| Crystal | Symmetry | Functional | Mean atomic volume [Å³ per atom] |
|---|---|---|---|
| orthorhombic In₂MoTi₃ | Cmmm | DFT-r2SCAN | 17.8 |
| tetragonal Ga₂PdSrZn | I-4m2 | DFT-r2SCAN | 20.2 |
| rhombohedral IrSc₃Zn₈ | R3m | DFT-r2SCAN | 15.4 |
| cubic F₆NaRb₂W | Fm-3m | r2SCAN+U | 16.1 |
| Y2HfZn6 | P6/mmm | DFT-r2SCAN | 18.6 |
| monoclinic Ni₂PtS₆ | C2/m | r2SCAN+rVV10 | 18.0 |
| rhombohedral CeCr₄S₈ | R-3m | DFT-r2SCAN | 20.2 |
| La5PdSn2 | Pbam | DFT-r2SCAN | 32.5 |
| monoclinic Am₄O₉S₄Ti₄ | Cm | DFT-r2SCAN | 14.8 |
| Sm(CN2)Cl | P21/m | DFT-r2SCAN | 14.9 |
| tetragonal FeMn₃Pt₁₂ | P4/mmm | DFT-r2SCAN | 14.9 |
| tetragonal PtY₄Zn₃ | P4/mmm | DFT-r2SCAN | 22.2 |
| orthorhombic Ag₃Pt₇ | Amm2 | DFT-r2SCAN | 15.8 |
| In7Ga4 | P-6m2 | DFT-r2SCAN | 24.1 |
| triclinic Cu₉O₃₂P₈ | P-1 | DFT-r2SCAN | 11.9 |
| triclinic ordered TaTe₁.₅S₀.₅ | P-1 | r2SCAN+rVV10 | 25.4 |
| trigonal Cl₆MgPuRb | P-31c | r2SCAN+U | 32.5 |
| Zr3RhS | Cmcm | DFT-r2SCAN | 19.6 |
| orthorhombic AuPd₃Sn | Cmcm | DFT-r2SCAN | 16.9 |
| Mg2PdIn2 | I41/amd | DFT-r2SCAN | 21.7 |
| tetragonal FeNiPt₂ | I4/mmm | DFT-r2SCAN | 13.5 |
| CrRu | Cmmm | DFT-r2SCAN | 13.0 |
| cubic GaNiV₆ | Pm-3 | DFT-r2SCAN | 12.9 |
| Ca3Mg2Ag | Cmmm | DFT-r2SCAN | 29.0 |